At the r²SCAN level, an O vacancy near the interface of amorphous Y2O3 on amorphous SiO2 (5.3 Å into the amorphous Y2O3 from interface 1, at a site bonded to 3 Y, Fermi level at the VBM of amorphous Y2O3, against O2 molecules) (remark: one site in one model; a lower structure may be missing; not checked against measurements) shows an E_form(q = +2) of 0.30 eV.
At the r²SCAN+rVV10 level, wurtzite ZnO containing 25 at.% calcium relative to total cations ((0001) film at +3% biaxial strain, one quasi-random Zn36Ca12O48 cell, uniform polarization reversal through the layered hexagonal structure) (remark: this method missed its lab check; real films switch at far lower fields) shows an intrinsic switching field from the maximum slope of the energy path, forward of 10.8 MV/cm and an intrinsic coercive field from the maximum slope of the switching path, backward of 10.4 MV/cm.
According to G0W0@ωB97X-D3(BJ)//ωB97X-D3(BJ), gaseous Mo(cod)(CO)3 (name: tricarbonyl(1,5-cyclooctadiene)molybdenum) (remark: not checked against measurements) has an ionisation energy of occupied level 7, counted from the highest, degenerate levels grouped of 13.3 eV, an ionisation energy of occupied level 8, counted from the highest, degenerate levels grouped of 13.5 eV, an ionisation energy of occupied level 9, counted from the highest, degenerate levels grouped of 13.8 eV, an ionisation energy of occupied level 10, counted from the highest, degenerate levels grouped of 14.2 eV, an ionisation energy of occupied level 11, counted from the highest, degenerate levels grouped of 14.3 eV and an ionisation energy of occupied level 12, counted from the highest, degenerate levels grouped of 14.7 eV.
At the rev-vdW-DF2 level, subsurface F interstitial in Rh(111) (the most weakly bound atom of an adsorbed layer of 5.3 F atoms/nm² (3 per cell), with the others left on the surface, most stable site 2.15 to 4.3 Å deep) (remark: this method missed its lab check on pure metals; a host atom moved far off its site; metastable, as a structure with a displaced host atom lies lower) shows an energy with respect to surface-adsorbed F of 4.69 eV.
At the RPBE//rev-vdW-DF2 level, the reaction ScCp2Cl* → ScCp2* + Cl* on Al/Sc-terminated Al3Sc(111) precovered with 10.3 H per nm² (2.03 nm² cell) (remark: the reactant is unbound in this method, so this means little) shows an activation energy from the adsorbed reactant of 0.76 eV.
At the r²SCAN+rVV10 level, single Sc atom on S-deficient freestanding monolayer 1T-HfS2, one S atom removed from the top surface (remark: this method missed its lab check; a site away from the opening is lower) shows a binding energy at the most stable site, relative to the free atom (positive = bound) of 4.32 eV, an energy at the most stable site relative to bulk Sc of -0.13 eV and a most favourable site energy, adatom on the perfect sheet taken as zero of -0.07 eV.
At the r²SCAN-D4//ωB97X-D3(BJ) level, the gas-phase reaction Hf(MeCp)2(CH3)2 + SiH(NH2)3 → HfH(MeCp)2(CH3) + Si(CH3)(NH2)3 (second reactant: a molecular model of a hydride on nitride; surface modeled: silicon nitride) (remark: not checked against measurements) shows an enthalpy change from reactants to products at 298 K of -20.3 kJ/mol.
At the PBEsol on HSE06 geometries level, germanium substituting for lanthanum neighboring aluminum substituting for lanthanum in hexagonal lanthana in P-3m1 (charge 0, spin 1/2, about C1 symmetry, nucleus: La with 7 O at 2.34 to 2.76 Å, 3.8 Å from the atom with the most spin, mean of 2 alike) (remark: this charge is never the stable one) shows a ∫(ρ↑ − ρ↓) dV over the atom's Voronoi cell of 0.007 electrons.
At the r²SCAN level, vacancy-compensated Sc-doped Hf0.5Zr0.5O2 in the antipolar Pbca structure, 12.5% Sc on cation sites, 3.12% V_O on O sites (clamped to the polar phase's (001) plane at 0% biaxial strain, in its own lowest orientation, one quasi-random Hf14Zr14Sc4O62 cell) (remark: not checked against measurements) shows an energy relative to the polar orthorhombic Pca2_1 film of -3.5 meV per formula unit.
At the r²SCAN+rVV10//rev-vdW-DF2 level, an adlayer of hfac on Ir(100) (1.86 nm² cell, hfac: hexafluoroacetylacetonate) (remark: not checked against measurements) shows an integral formation energy per adsorbate at 0.5 nm⁻² coverage, vs. H2O(g), CH4(g), HF(g) and H2(g) of 8.08 eV, an integral formation energy per adsorbate at 1.1 nm⁻² coverage, vs. H2O(g), CH4(g), HF(g) and H2(g) of 8.04 eV, an integral formation energy per adsorbate at 1.6 nm⁻² coverage, vs. H2O(g), CH4(g), HF(g) and H2(g) of 8.01 eV, an integral formation energy per adsorbate at 2.1 nm⁻² coverage, vs. H2O(g), CH4(g), HF(g) and H2(g) of 8.22 eV and an integral formation energy per adsorbate at 2.7 nm⁻² coverage, vs. H2O(g), CH4(g), HF(g) and H2(g) of 8.68 eV.
At the LDA level, perovskite SrHfO3 with 1 Bi for Sr and 1 K for Sr in 8 formula units (lowest arrangement found, stress-free, space group Pm, pseudocubic axes a ≤ b ≤ c) (remark: the same calculation in PBEsol on the r2SCAN+rVV10 structure missed its lab check) shows an ε_∞ along a of 4.66, a clamped-ion permittivity along the b axis of 4.68 and a clamped-ion dielectric constant in the c direction of 4.67.
At the rev-vdW-DF2 level, CO adsorbed on Mo(110) precovered with 2.3 acac per nm² (1.75 nm² cell, acac: acetylacetonate) (remark: this method missed its lab check on clean surfaces; the layer has a lower arrangement that the search missed) shows a binding energy to the surface (negative if bound) of -2.01 eV.
According to ωB97M-V//ωB97X-D3(BJ), the gas-phase ion-pair formation e⁻ + PMe2(NEtMe) → PMe2⁻ + NEtMe⁺ (rearranged) + e⁻ (remark: not checked against measurements) has a 0 K thermochemical threshold energy of 7.56 eV.
According to DD-r²SCAN, vanadium substituting for silicon in sinoite (disilicon dinitride oxide) (net spin 1 μB at charge 0 and 2 μB at charge -1) (remark: such values missed their lab check) has a lattice relaxation energy in charge state 0, starting from the relaxed structure of charge state -1 of 1.02 eV, an electron–phonon coupling strength (Huang–Rhys factor) in charge state 0, from the geometry of charge state -1 of 16, a ħω_eff, charge state q = 0, along the 0/-1 configuration coordinate of 56 meV, a lattice relaxation energy in charge state -1, starting from the relaxed structure of charge state 0 of 1.02 eV, an electron–phonon coupling strength (Huang–Rhys factor) in charge state -1, from the geometry of charge state 0 of 16 and a ħω_eff, charge state q = -1, along the 0/-1 configuration coordinate of 54 meV.
According to r²SCAN, the Σ11 (113)[1-10] symmetric tilt grain boundary in fluorite NiSi2 (pulled along its normal at 0 K with the lateral lattice held, 42-site bicrystal 3.8 Å across at its narrowest with boundaries 12 Å apart, 450 eV cutoff) has a mean lateral stress at the highest normal stress, tension positive of 11.2 GPa and a tangential stress on the boundary plane at the peak normal stress of 0.0 GPa.
According to HSE06 at r²SCAN's lattice, Be on Ga's site in wurtzite GaN in P63mc (charge -1, C3v symmetry, local vibrational mode: the highest of 2, 2-fold degenerate, in a phonon gap) (remark: its lab check passed, but had no case like this) has a harm. freq. of 478 1/cm.